Calculated properties

According to PET-OMat-S (machine-learned potential), PdNi in P-6m2 has a formation energy of 0.08 eV per atom. At the PET-OMAD-S (machine-learned potential) level, PbSi2C2Sn in Cm shows a formation energy of 0.40 eV per atom.